{"formula": "HfAgZn2", "sg": "Fm-3m", "case": "on the lattice of LaAgZn2", "xc": "PBEsol+SOC", "calculated band gap [eV]": 0.00}
{"formula": "CrPd2Ag6", "sg": "C2/m, No. 12", "xc": "MS-PBEl", "calculated band gap [eV]": 0.00}
{"formula": "SrCuSBr", "sg": "P4/nmm, No. 129", "xc": "OFR2", "calculated band gap [eV]": 0.36}
{"formula": "Ni4AuIn", "sg": "C2/m", "case": "at 5 GPa", "xc": "BEEF-vdW", "calculated band gap [eV]": 0.00}
{"formula": "Ta8Si", "sg": "I4/mmm, No. 139", "xc": "DFT-HSE06", "calculated band gap [eV]": 0.00}
{"formula": "copper metavanadate (CuV2O6)", "sg": "P-1, No. 2", "case": "+2% strain along [001], no Poisson relaxation", "xc": "DFT-HSE06", "calculated band gap [eV]": 3.50}
{"formula": "CaCu4In", "sg": "F-43m", "case": "at 2 GPa", "xc": "DFT-HSE06", "calculated band gap [eV]": 0.00}
{"formula": "SnB2ZrO6", "sg": "R-3", "xc": "DFT-HSE06", "calculated band gap [eV]": 4.61}
{"formula": "C3H7PO2", "sg": "P-1, No. 2", "case": "external pressure of 3 GPa", "xc": "HSE06+D3", "calculated band gap [eV]": 5.26}
{"formula": "super-tetragonal bismuth ferrite", "xc": "DFT-HSE06", "calculated band gap [eV]": 2.88}
{"formula": "Ni3O2", "sg": "Cmcm", "xc": "SOGGA", "calculated band gap [eV]": 0.00}
{"formula": "MoNiB2", "sg": "Pnma", "xc": "SG4", "calculated band gap [eV]": 0.00}
{"formula": "Sn2S3Se", "sg": "C2/m, No. 12", "xc": "HSE06@PBE", "calculated band gap [eV]": 1.87}
{"formula": "cuprous oxide (Cu2O)", "sg": "Pn-3m, No. 224", "case": "shear strain of +6.75% between the [110] and [001] directions", "xc": "DFT-HSE06", "calculated band gap [eV]": 1.89, "measured": "unstrained Cu2O (Pn-3m): band gap = 2.2 eV (direct)"}
{"formula": "Ca5Ga2P4", "sg": "Cmce, No. 64", "case": "external pressure of 2 GPa", "xc": "DFT-HSE06", "calculated band gap [eV]": 0.00}
{"formula": "Cu2SnTe3", "sg": "Imm2, No. 44", "case": "under biaxial strain of +1% in the (010) plane", "xc": "DFT-r2SCAN", "calculated band gap [eV]": 0.00}